Simulation summary

Si (space group Fd-3m), interstitial Cl at the Lomer edge dislocation, Burgers vector 1/2⟨110⟩, line along ⟨110⟩, glide plane (001), core structure: 5/7 ring, one defect per 15.4 Å of line / HSE06 on r²SCAN geometries (remark: not checked against measurements; the crystal between the cell's cores is strongly sheared) / most stable charge state (at the core, Fermi level at mid-gap): 1 e / most stable charge state (in the bulk, Fermi level at mid-gap): 1 e / transition level above the bulk valence band (+1/0, in the bulk): 1.10 eV
Rh (space group Fm-3m), under a constant hydrostatic pressure of 8 GPa, in tension along [100], other stresses relaxed, stress and strain counted from the hydrostatic state / DFT-r2SCAN (remark: run without spin, though a magnetic state lies lower at the highest stress) / true tensile stress (at 1% tensile strain): 3.58 GPa / true tensile stress (at 2.5% tensile strain): 8.73 GPa / true tensile stress (at 5% tensile strain): 16.7 GPa / true tensile stress (at 7.5% tensile strain): 23.7 GPa / true tensile stress (at 10% tensile strain): 29.5 GPa
amorphous SiO2 network averaging 1/6 OH group per Si atom (model stoichiometry Si36O75H6), reaction Si-OH + H2 → Si-H + H2O of one molecule with one Si-OH bond, for cleavage of one typical Si–O bond of length 1.62 Å, Si center bound to 4 O, departing O bound to 1 H and 1 Si, Si–O–H angle 116° / transition-state theory on r²SCAN+rVV10 (remark: not checked against measurements; the glass is a bond-switching model; may be several orders of magnitude too high; no tunnelling or back reaction) / log10 of the rate constant in s⁻¹ (once the molecule is beside the bond, 25 °C): -24.4 / log10 of the rate per bond in s⁻¹ (in equilibrium with the gas at 1 bar, 25 °C): -33.0
Hf in place of one Si atom 3.5 Å below the Ni-terminated δ-Ni2Si(100) surface, axes b < a < c / rev-vdW-DF2 (remark: this method missed its lab check on pure metals; the clean slab may be magnetic; metastable, as a structure with a displaced host atom lies lower) / substitution energy (Hf taken from solid Hf, Si returned to solid Si): 0.94 eV
amorphous SiO2 with 4.1 OH/nm², reaction O-H* + Mo(NtBu)2(NMe2)2 → O-Mo(NtBu)2(NMe2)* + HNMe2 (Mo(NtBu)2(NMe2)2 = bis(tert-butylimido)bis(dimethylamido)molybdenum) at a full inhibitor layer of trimethoxy(propyl)silane (bound by Si(nPr)(OMe)3 + H* → SiC5H13O2* + CH4O; 2.8 per nm²), less one molecule per cell,, supercell area 1.45 nm², p_gas = 10 Pa / transition-state theory on optB88-vdW//r²SCAN+rVV10 (remark: not checked against measurements; one patch of a glass that a learned potential made; the slab has a lower form; with estimated vibrations) / log10 of the net rate per site in s⁻¹, ignoring competing reactions (150 °C): -0.5 / log10 of the net rate per site in s⁻¹, ignoring competing reactions (250 °C): -1.3 / log10 of the net rate per site in s⁻¹, ignoring competing reactions (350 °C): -2.0
interstitial O2 in a-InGaZnO with In:Ga:Zn = 3:1:2, at a site beside a void where it rests at charge 0 as a triplet O2 molecule, with O bonded to Zn at 2.48 Å, and O bonded to In at 2.46 Å / HISS (remark: a learned potential made the glass; not checked against measurements, and a related check on crystals missed; one site in one model) / transition level below conduction band (0/-2): 1.25 eV / transition level below conduction band (0/-1): 1.42 eV / transition level below conduction band (-1/-2): 1.08 eV
aqueous cleavage of the Ga-O bond of [Ga(OH)3-OSi(OH)3]⁻ (a cluster model of a silicate of Ga) by H2O2 (keeping its O-O bond), plus 3 explicit H2O, etchant conc. 1 M, route beginning with attachment of the incoming group to the metal / ωB97M-V/SMD//B3LYP-D4 (remark: this method missed its lab check; includes the metal's uptake of water; the metal may hold too few waters; forms with a further bridge, which can be much lower, were left out) / Gibbs energy of the reactant complex relative to the separated reactants (25 °C): -0.1 kJ/mol / Gibbs energy of the first transition state relative to the separated reactants (Ga-O forms and H transfer, 25 °C): 56.4 kJ/mol / Gibbs energy of the first intermediate relative to the separated reactants (with the bond whole and a new group other than water on the metal, 25 °C): 6.8 kJ/mol / Gibbs energy of the second transition state relative to the separated reactants (2 H transfers, 25 °C): 66.8 kJ/mol / Gibbs energy of the second intermediate relative to the separated reactants (with the bond whole and a new group other than water on the metal, 25 °C): 39.2 kJ/mol / Gibbs energy of the third transition state relative to the separated reactants (Ga-O breaks, 25 °C): 44.5 kJ/mol
Al2O3 on In0.5Ga0.5As(001) with As termination, O atom (bonded to 4 Al at 1.88 to 2.15 Å; 1.8 Å into the amorphous Al2O3 from the interface) in a stack / PBEsol ΔSCF on HSE06 geometries (remark: atoms' shifts narrowly missed their lab check; one small model of the interface; the alloy is an ordered stand-in) / core-level O 1s binding-energy shift (relative to the mean line inside the amorphous Al2O3): -0.42 eV / initial-state part of the O 1s shift (relative to the mean line inside the amorphous Al2O3): 0.20 eV / final-state (screening) part of the O 1s shift (relative to the mean line inside the amorphous Al2O3): -0.62 eV
amorphous multicomponent oxide with In, Ga and Zn cations in a mole ratio of 1:3:2, Ga atom (neighbours O at 1.85, 1.86, 1.91 and 1.94 Å; H at 1.95 Å; nearest metal In at 2.99 Å; 1.92 Å from the defect) at an O vacancy holding one H (charge 0; as H on metal; the missing O was bonded to 2 Ga and 1 Zn; nearest metals Ga at 1.9 Å, Zn at 1.9 Å, Ga at 2.5 Å, Ga at 3.2 Å and In at 3.4 Å) / DFT-r2SCAN (remark: not checked against measurements; a learned potential made the glass; this method's Ga and In couplings were 30 to 70% too small in two measured radicals; the isotropic part lacks core polarization; this form is never the stable one in HSE06) / isotropic ⁶⁹Ga hyperfine coupling: 80.8 MHz / principal ⁶⁹Ga hyperfine value (smallest in size): 76.8 MHz / principal ⁶⁹Ga hyperfine value (middle in size): 77.0 MHz / principal ⁶⁹Ga hyperfine value (largest in size): 88.7 MHz
a 4-atom Mo cluster on bare WC(0001), ending in W, lowest form found, unreacted with the surface / RPBE (remark: the same calculation in r2SCAN+rVV10 missed its lab check) / binding energy per atom against isolated adatoms (positive if bound): 0.44 eV / energy to detach one atom as an isolated adatom: 1.00 eV / energy per atom relative to the bulk metal: 0.84 eV / binding energy per atom against free atoms (positive if bound): 4.81 eV / energy to split into adsorbed clusters of 2 and 2 atoms: 1.28 eV
Al–Ge co-doped polar o-phase ZrO2 (Pca2_1) with Al on 6.25% and Ge on 3.12% of cation sites, compensated by vacancies on 1.56% of O sites, relaxed lattice parameters and positions (zero stress), one Zr29Al2GeO63 SQS, no configurational averaging / r²SCAN+rVV10 (remark: the polar phase is strongly distorted) / mean Born effective charge of Al: 3.35 e / mean Born effective charge of Zr: 5.32 e / mean Born effective charge of Ge: 4.44 e / mean Born effective charge of O: -2.63 e
an O vacancy near the interface of amorphous HfO2 on amorphous In3GaZn2O8, 0.8 Å into the amorphous HfO2 from interface 1 / DFT-HSE06 (remark: one site in one model; shallow levels aren't counted; the defect moves or rebonds away from this site; a lower structure may be missing) / stable charge across the gap of amorphous In3GaZn2O8: 2 e
amorphous multicomponent oxide with In, Ga and Zn cations in a mole ratio of 10:1:1, 6 Zn atoms, pristine structure from quench run 1 / LAK on r²SCAN geometries (remark: such values missed their lab check; a learned potential made the glass) / mean size of the quadrupole coupling C_Q of ⁶⁷Zn (over all): 26.5 MHz / mean size of the quadrupole coupling C_Q of ⁶⁷Zn (over the 4 bonded to 4 O): 29.8 MHz
Cl⁻ + Zr(OH)2⁺ ion-pair channel of gas-phase ZrCl(OH)2 under electron impact / r²SCAN-D4//ωB97X-D3(BJ) (remark: not checked against measurements) / thermochemical threshold energy at 0 K: 8.00 eV
amorphous indium-gallium oxide (2:1 In:Ga), Ga atom (bonded to 4 O; 3.58 Å from the defect) at an O vacancy (charge 0; the missing O was bonded to 3 In and 1 Ga; nearest metals In at 1.7 Å, In at 2.0 Å, Ga at 2.2 Å, In at 2.7 Å and Ga at 3.3 Å) / DFT-r2SCAN (remark: not checked against measurements; a learned potential made the glass; includes a lasting rearrangement of the glass; with the core hole its sign may differ) / initial-state Ga 1s binding-energy shift (relative to its element's mean in the defect-free film): 0.58 eV / initial-state Ga 1s binding-energy shift (relative to the same atom without the defect): 0.49 eV
B–Re pair (neutral atoms, isolated), lowest-energy state found, with respect to the isolated atoms / scalar-relativistic MP2 (remark: not checked against measurements; lacks spin-orbit coupling, which matters here) / interaction energy (1.3 Å apart): 5.213 eV / interaction energy (1.4 Å apart): 1.137 eV / interaction energy (1.5 Å apart): -1.227 eV / interaction energy (1.6 Å apart): -2.277 eV
an isolated pair of neutral Tc and Ba atoms, lowest electronic state found, spin-unrestricted / scalar-relativistic r²SCAN / expectation value of S² (0.8 Å apart): 0.76 / expectation value of S² (0.9 Å apart): 0.75 / expectation value of S² (1 Å apart): 0.75 / expectation value of S² (1.1 Å apart): 0.75 / expectation value of S² (1.2 Å apart): 0.76 / expectation value of S² (1.3 Å apart): 0.75
amorphous organosilicate dielectric (SiCOH) containing one -CH3 group per silicon atom (simulated as Si22C22O33H66), reaction Si-CH3 + HF → Si-F + CH4 of one molecule with one Si-CH3 bond, at the TS, single site selected for low ETS, initial d(Si–C) = 1.86 Å, attacked Si bonded to 2 O + 2 C, leaving C to 3 H + 1 Si at θ = 110°, 111°, 112° from this bond / r²SCAN+rVV10 (remark: the glass is a bond-switching model) / imaginary wavenumber with the rest of the glass held still: 642 cm-1 / distance from the attacked Si to the leaving C: 2.12 Å / distance from the attacked Si to the molecule's F: 2.04 Å / distance from the molecule's F to the transferred H: 1.26 Å / distance from the leaving C to the transferred H: 1.28 Å
peroxide-type STH defect (q = +2) in a-InGaZnO4 (3 K/ps quench), averaged over VBM sites / DD-PBE0 (remark: a learned potential made the glass; not checked against measurements, and a related check on crystals missed) / transition level below conduction band (+2/0): 2.05 eV / transition level above valence band (+2/0): 1.49 eV
decomposition of adsorbed Ti(CH2)Cl3 to adsorbed TiCl3 and adsorbed CH2 on N/Ti-terminated TiN(100) / RPBE//rev-vdW-DF2 (remark: an earlier saddle may be higher) / activation barrier from the adsorbed reactant: 2.10 eV
gas-phase ion-pair formation e⁻ + MoO2Cl(NEt2) → MoO2(NEt2)⁺ + Cl⁻ + e⁻ / PBE0-D3(BJ)//ωB97X-D3(BJ) (remark: not checked against measurements) / thermochemical threshold energy at 0 K: 8.62 eV
aqueous Ga-P scission with HF as the etching species (Ga(OH)2(H2O)-PH2 cluster for GaP), plus 4 explicit H2O, etchant conc. 1 M, route beginning with attachment of the incoming group to the metal / r²SCAN-D4/SMD//B3LYP-D4 (remark: this method missed its lab check; includes the metal's uptake of water; the metal may hold too few waters) / Gibbs energy of the reactant complex relative to the separated reactants (25 °C): -23.2 kJ/mol / Gibbs energy of the first transition state relative to the separated reactants (H transfer, 25 °C): 19.8 kJ/mol / Gibbs energy of the first intermediate relative to the separated reactants (with the bond whole and no new group other than water on the metal, 25 °C): 9.3 kJ/mol / Gibbs energy of the second transition state relative to the separated reactants (Ga-F forms, 25 °C): 24.3 kJ/mol / Gibbs energy of the second intermediate relative to the separated reactants (with the bond whole and a new group other than water on the metal, 25 °C): -24.1 kJ/mol / Gibbs energy of the product complex relative to the separated reactants (25 °C): -38.0 kJ/mol
polar orthorhombic (Pca21) Hf0.5Zr0.5O2 with Te on 6.25% of the cation sites, unstressed, a single quasi-random Hf15Zr15Te2O64 supercell, uniform P reversal in which polar and spacer layers trade places / DFT (LDA) (remark: not checked against measurements) / energy of the reversed state relative to the start, with the dopants left in place: 0.0 meV per formula unit / spontaneous polarization (half the charge switched along c): 52.5 μC/cm²
cubic BAs (space group F-43m), F migration by the interstitial mechanism, path: the lowest for long-range travel, charge -1 / DFT-r2SCAN (remark: not checked against measurements) / migration barrier: 0.84 eV
zinc-blende BP (space group F-43m), F on P's site, charge +1, 1 unpaired electron, F relaxed off the site, no free-carrier scattering, 1e20 defects/cm³ / r²SCAN + T-matrix and Boltzmann transport (remark: this method missed its lab check on dopants that give free carriers; leaves out scattering by the defect's spin or reorientation) / reduction of the lattice thermal conductivity at 300 K: 72 % / added thermal resistivity at 300 K: 5.6 m K/kW
amorphous multicomponent oxide with In, Ga and Zn cations in a mole ratio of 2:2:1, O atom (bonded to 3 In and 1 Ga; 2.94 Å from the defect) at interstitial H (charge +1; as a hydroxyl; nearest metals Ga at 2.3 Å, Ga at 2.5 Å, Ga at 2.5 Å, In at 2.6 Å and Zn at 3.0 Å) / HSE06 on r²SCAN geometries (remark: such values missed their lab check; a learned potential made the glass) / quadrupole coupling C_Q of ¹⁷O: 2.84 MHz
zincblende indium phosphide, Cu_i center, charge +1, defect conc. 1E20 cm-3, w/o free-carrier scattering / PBEsol (partly with r²SCAN force constants) + T-matrix and Boltzmann transport (remark: the same calculation in r2SCAN missed its lab check on dopants that give free carriers; the defect's scattering is probably a little low; rough, as an atom is too loosely held to be harmonic) / lattice thermal conductivity at 300 K (free paths limited by boundaries to 20 nm): 3.61 W/(m K) / lattice thermal conductivity at 300 K (free paths limited by boundaries to 100 nm): 7.55 W/(m K) / lattice thermal conductivity at 300 K (free paths limited by boundaries to 1000 nm): 13.6 W/(m K)
Ga–Rb pair (neutral atoms, isolated), lowest-energy state found, with respect to the isolated atoms / scalar-relativistic ωB97M-V (remark: not checked against measurements) / interaction energy (2 Å apart): 3.815 eV / interaction energy (2.2 Å apart): 1.857 eV / interaction energy (2.4 Å apart): 0.776 eV / interaction energy (2.6 Å apart): 0.206 eV / interaction energy (2.8 Å apart): -0.057 eV
dissociative electron capture by gaseous Zn(OH)2 to form the Zn(OH)⁻ anion and neutral OH / PBE0-D3(BJ)//ωB97X-D3(BJ) (remark: not checked against measurements) / thermochemical threshold energy at 0 K: 2.57 eV
a parallel bilayer of PtSe2 on HfSe2 in AbC CaB stacking, sites lettered from the bottom, anions in capitals, strained to a common lattice / rev-vdW-DF2 (remark: not checked against measurements) / electrostatic potential step (vacuum above minus below): 75.1 mV
entrance-channel complex of the gas-phase TaI5 + N2H4 → Ta(NH2NH)I4 + HI protolysis, spin-zero state / PBE0-D3(BJ)//ωB97X-D3(BJ) (remark: not checked against measurements) / enthalpy at 298 K relative to the separated reactants: -110.8 kJ/mol
an isolated pair of neutral Ar and Nb atoms, lowest electronic state found, relative to the separate atoms / scalar-relativistic LDA (remark: not checked against measurements) / interaction energy (0.6 Å apart): 778.9 eV / interaction energy (0.7 Å apart): 481.8 eV / interaction energy (0.8 Å apart): 305.4 eV / interaction energy (0.9 Å apart): 193.4 eV / interaction energy (1 Å apart): 124.0 eV / interaction energy (1.1 Å apart): 82.52 eV